tetragonal PtS (space group P42/mmc) / HISS / calculated width of the largest electronic gap close to EF 2.300 eV / calculated HOMO-LUMO energy gap ΔEHL 2.300 eV; vs expt.: optical gap = 0.8 eV (298 K)